Calculated properties

Task: estimate the r²SCAN result for the (100) surface of Ti2Ni2Sn (P42/mnm) (10.1 Å film).
Answer: calculated band gap 0.0 eV

Q: What does TM give for the (100) surface of LaIr2SnSb (P4/nmm) (4.4 Å film)?
A: The calculated band gap is 0.0 eV.

Task: estimate the GGA-PBEsol result for the point defect $\mathrm{Sn_{In}}$ in In$_4$PAsSb$_2$ (I$\bar{4}$2m) (1 of 16 replaced) (remark: doubtful).
Answer: net spin moment of the cell 0.248 μB and largest spin moment on one atom 0.029 μB

Q: What does GGA-PBEsol give for La$_6$AlTe$_2$(10$\bar{1}$0) surface (P$\bar{6}$2m) (film 14.9 angstroms in thickness)?
A: The work function is 3.0 eV.

Q: What does PBEsol+DMFT give for Fe$_2$Co$_3$Sb$_4$ (Cm)?
A: The largest lasting moment of a d shell in the paramagnet is 2.210 μB and the largest instantaneous moment of a d shell is 2.525 μB.

Q: What does r2SCAN+SOC give for CaRh$_2$GaGe (I4mm)?
A: The calculated band gap is 0.0 eV.

Q: What does HSE06 give for MgCdZn$_2$Se$_4$ (Cm)?
A: The mean electron mass is 0.14 m_e.

Q: What does GGA-PBEsol give for the point defect $\mathrm{N_{O}}$ (next to 6 Ca) in Ca$_3$MgO$_4$ (P4/mmm) (1 of 16 replaced)?
A: The net spin moment of the cell is 1 μB and the largest spin moment on one atom is 0.644 μB.

Q: What does HSE12 give for a thin (001)-oriented layer of Au$_3$Ga$_2$Al (thickness ≈ 10 Å, indexed as {001} in the underlying tetragonal cell, Ag substituted for the outermost Au)?
A: The calculated band gap is 0.0 eV.

Q: What does r²SCAN give for La$_3$InGe(110) surface (Fmmm) (film 11.6 angstroms in thickness)?
A: The work function is 3.0 eV.

Q: What does GGA-PBEsol give for Hf substituting for Ta (4-fold site) in Ta5B2Ge (Fmmm) (1 in 20)?
A: The substitution energy is 0.9 eV.

Q: What does HSE06 give for BaIn$_2$Te$_4$(101) surface (P4/nbm) (film 5.4 angstroms in thickness)?
A: The electron affinity is 3.3 eV.

Q: What does r2SCAN+SOC give for La8Al2Ge (C2/m) (remark: doubtful: it includes the strain energy of another functional's geometry)?
A: The energy of formation is -0.3 eV/atom.

Task: estimate the HSE06 result for the neutral point defect $\mathrm{Zn_{Cr}}$ in BaZnCr$_2$O$_8$ (R$\bar{3}$) (36-atom supercell, referenced to the pure elements).
Answer: defect formation energy 8.3 eV

Q: What does rVV10 give for the neutral point defect $\mathrm{V_{Mo}}$ in TiMo$_2$NbS$_8$ (Imm2) (24-atom supercell)?
A: The largest spin moment on one atom is 0.379 μB.

Q: What does GGA-PBEsol give for MnAl$_3$(100) surface (P4$_2$/mnm) (film 6.2 angstroms in thickness)?
A: The net moment is 0.3 μB/atom.